Simulation summary

crystal, symmetry, system, functional, remark, result
La₅Mg₄Ca, "P4/mmm, tetragonal", -, HISS, -, density of states within about 0.2 eV of the Fermi energy 0.877 states/eV per atom
ZnCu₃Ni₄ (100), "I4/mmm, tetragonal", 4.0 Å film, r2SCAN+rVV10, doubtful, density of states within about 0.2 eV of the Fermi energy 0.819 states/eV per atom
CoTi2Ge2, P4/mbm, "(100) surface, 6.1 Å film", r2SCAN, -, density of states within about 0.2 eV of the Fermi energy 1.018 states/eV per atom
MoNb₂Zr, "P4/mmm, tetragonal", -, HSE06, -, density of states within about 0.2 eV of the Fermi energy 0.932 states/eV per atom; average band velocity magnitude at E_F 5.050 10⁵ m/s
Pt₄Rh (101̄1), "R3̄m, rhombohedral", 9.5 Å film, HSE06, -, density of states within about 0.2 eV of the Fermi energy 1.139 states/eV per atom
In₆MgCa₂, "P3̄m1, trigonal", -, rev-vdW-DF2, doubtful, density of states within about 0.2 eV of the Fermi energy 0.395 states/eV per atom
PdRhLaSbAs, -, "slab cut parallel to the (100) plane, about 9 Å thick (on the ordered crystal's own axes), with Ni for the outermost Rh", HSE03, -, density of states within about 0.2 eV of the Fermi energy 0.436 states/eV per atom
Sb₃Se₄, "R3̄m, rhombohedral", "nanosheet, 1 layer", MS0, -, density of states within about 0.2 eV of the Fermi energy 0.371 states/eV per atom